Computed values

Crystal & Symmetry & Case & Functional & Remark & Result & experiment \\
\hline
θ-Ni2Si & P63/mmc & at 5 GPa & GGA-PBEsol & - & electronic density of states near the Fermi level (within about 0.2 eV) 0.543 states/eV per atom & - \\
VSSe & P3m1 & +1.6% (0001) biaxial strain, out-of-plane dimension fixed & PBE+D3(BJ) & - & electronic density of states near the Fermi level (within about 0.2 eV) 0.594 states/eV per atom; spin polarisation near the Fermi level 1.64 %; largest local spin magnetic moment μ_spin 0.608 Bohr magnetons; strain energy per atom 4.273 meV per atom; mean in-plane stress (negative in compression) 2.463 GPa & - \\
orthorhombic GeS & - & - & rev-vdW-DF2 & - & calculated band-gap energy 1.08 eV & band gap = 1.6 eV \\
tin germanide SnGe3 & R3m & - & GGA-PBEsol & - & lattice parameter a 4.174 Å; c 20.49 Å; crystal density 5.423 g/cm3; mean NN distance 2.511 Å & - \\
CdZnSeTe & P3m1 & +1% (0001) biaxial strain, out-of-plane dimension fixed & GGA-PBE & - & strain energy per atom 1.665 meV per atom; mean in-plane stress (negative in compression) 0.866 GPa & - \\
Li3ScAs2Mo2O14 & P-1 & - & MACE-MPA-0 (machine-learned potential) & - & average volume per atom 12.5 Å^3/atom & - \\
rock-salt SnP & - & - & PET-OMat-S (machine-learned potential) & - & average volume per atom 21.9 Å^3/atom & - \\
Ga4PAs3 & R3m & under uniaxial strain of -3% in the [0001] direction & GFN1-xTB (tight binding) & - & average volume per atom 23.2 Å^3/atom & - \\
NiAs-type AlP & P63/mmc & +1% biaxial strain in the (0001) plane & LDA & without LO-TO splitting & top zone-centre optical mode 445 1/cm & - \\
Ge2SSe & Pmn2_1 & -1.6% equibiaxial strain in (010) & rev-vdW-DF2 & - & directional harmonic mean hole mass ⟨1/m_h*⟩⁻¹ 0.247 m_0; strain energy per atom 3.854 meV per atom; mean in-plane stress (negative in compression) -1.739 GPa & - \\
rutile VO2 & P4_2/mnm & - & r2SCAN+rVV10 & - & electronic density of states near the Fermi level (within about 0.2 eV) 0.448 states/eV per atom; spin polarisation near the Fermi level 100 %; largest local spin magnetic moment μ_spin 1.113 Bohr magnetons & - \\
Sc2Al3B3N8 & Pm & at 4 GPa & r²SCAN & - & average volume per atom 9.3 Å^3/atom & - \\
hafnium zirconium oxide Hf3ZrO8 & P-43m & - & LDA & - & average volume per atom 10.5 Å^3/atom & - \\
zirconium titanium oxide Zr2TiO6 & P-3m1 & - & HSEsol & - & calculated band-gap energy 3.46 eV & - \\
barium calcium lead selenide BaCa2PbSe & P4/mmm & - & MACE-MPA-0 (machine-learned potential) & - & modulus of rigidity (Hill average) 13.86 GPa; isotropic Young's modulus in the Voigt–Reuss–Hill (VRH) scheme 35.18 GPa; elastic tensor component C11 61.49 GPa; elastic tensor component C12 11.57 GPa; elastic tensor component C13 4.56 GPa; elastic tensor component C33 63.68 GPa & - \\
Hf2ZrC3 & P21/m & - & GGA-PBE & - & average volume per atom 12.8 Å^3/atom & - \\
WNBr & Cmmm & - & MS2 & - & electronic density of states near the Fermi level (within about 0.2 eV) 0.652 states/eV per atom & - \\
GaSbTe3 & Cc & - & GGA-PBE & - & average volume per atom 36.0 Å^3/atom & - \\
thallium tungsten chloride Tl2WCl6 & Fm-3m & - & revPBE & - & electronic density of states near the Fermi level (within about 0.2 eV) 1.364 states/eV per atom & - \\
hafnium niobium nitride HfNb5N6 & Cmmm & - & WC & - & formation energy from the elements -1.52 eV per atom & - \\
wurtzite LiF & P63mc & -2% biaxial strain in the (11-20) plane & PBE0@PBE & - & calculated direct gap E_g,dir 10.68 eV & unstrained LiF (rock salt, Fm-3m): band gap = 13.7 eV (mostly low-temperature values) \\
Sr2CaGa3Ge3H3 & R3 & - & GGA-PBEsol & - & lattice parameter a 7.213 Å; c 14.41 Å; crystal density 4.952 g/cm3 & - \\
tungsten titanium vanadium oxide WTi2VO8 & C2/m & -0.5% equibiaxial strain in (010) & GGA-PBE & - & calculated band-gap energy 0.00 eV & - \\
Ruddlesden-Popper Ba2SnO4 & I4/mmm & -1.5% equibiaxial strain in (001) & LDA & - & calculated direct gap E_g,dir 3.025 eV & - \\